Simulation summary

HSE06 hybrid DFT predicts that a neutral Xe interstitial in NiAu2Sb6 in P-31m (27-atom cell) has a DOS near E_F (about ±0.4 eV) of 0.358 states/eV per atom.
DFT-LDA predicts that Ge₇SbSi₁₆ in C2/m (close pair) has a calculated highest occupied to lowest unoccupied eigenvalue gap of 0.000 eV.
optPBE-vdW predicts that the (10-11) Bi₂Zn₂Ba surface in P-3m1 (7.2 Å film) has an electron affinity χ of 3.68 eV.
r2SCAN+D3(BJ) gives Mo4ReS9Te in Cm a cell parameter a of 18.00 Å, a unit-cell edge length b of 3.231 Å, a unit-cell edge length c of 9.732 Å, a ρ of 5.807 g cm⁻³, an average nearest-neighbor distance of 2.411 Å and a lattice angle β of the conventional cell of 94.95 deg.
DD-r2SCANH predicts that Sb_As (site 4 of 4) in Al₄GaPAs₄ in P1 (1 in 12) has a calculated largest energy gap near the Fermi level of 2.236 eV and a calculated highest occupied to lowest unoccupied eigenvalue gap of 2.236 eV.
HSE12 gives HgZn4S3Te2 in R3m a calculated E_g (direct) of 1.242 eV.
DFT (PBEsol) predicts that the (010) Pt₆Mg₅Ca surface in Cmmm (19.1 Å film) has a vacuum work function of 4.08 eV.
rVV10 predicts that Sn_Bi (site 1 of 3) in Bi₃SbSe₃Te₃ in Cm (1 in 12) has a substitutional energy of 0.20 eV.